DFT results

Q: What does HISS give for Rb2NaLaF6 (space group I4/m)?
A: The conduction-band effective mass is 0.52 m_e.

Q: What does CAM-B3LYP give for KNaSmTaO5 (space group P4/nmm) (remark: doubtful)?
A: The calculated largest energy gap near the Fermi level is 7.569 eV and the calculated E_gap (HOMO-LUMO) is 7.569 eV.

Q: What does DFT-LDA give for Cu substituting for Zn (6-fold site) in NiZn2O4 (space group Imma) (1 in 8)?
A: The DOS near E_F (about ±0.4 eV) is 0.416 states/eV per atom.

Q: What does hybrid DFT (HSE06) give for Zn substituting for Pt in La2Pt2Pd4B (space group I4/mmm) (1 in 8)?
A: The DOS near E_F (about ±0.4 eV) is 0.272 states/eV per atom.